Compound  Symmetry  System  Method  Remark  ⁹¹Zr principal hyperfine coupling constant of smallest magnitude [MHz]  ⁹¹Zr principal hyperfine coupling constant of intermediate magnitude [MHz]  Largest-magnitude principal value of the ⁹¹Zr hyperfine tensor [MHz]
HfZrO4  Pc  C on O's site next to a vacancy of O, polar orthorhombic phase, Hf and Zr in alternate (001) planes, charge +1, spin 1/2, on the O site with 2 Hf and 2 Zr at a mean 2.19 Å and the O site with 2 Hf and 2 Zr at a mean 2.19 Å, about C1 symmetry, nucleus: Zr with 6 O at 2.06 to 2.37 Å and 1 C at 2.45 Å, 2.45 Å from the atom with the most spin  HSE06 hybrid DFT  this charge is never the stable one; the isotropic part is numerically unsure by about 3 MHz; the isotropic part lacks core polarization  -13.1  -14.0  -37.5
monoclinic zirconia  P2₁/c  Nᵢ center, charge 0, spin 1/2, about C1 symmetry, nucleus: Zr with 7 O at 2.08 to 2.32 Å and 1 N at 2.22 Å, 2.22 Å from the atom with the most spin  HSE06 hybrid DFT  this charge is never the stable one; the isotropic part is numerically unsure by about 3 MHz; the isotropic part lacks core polarization  6.11  6.68  6.73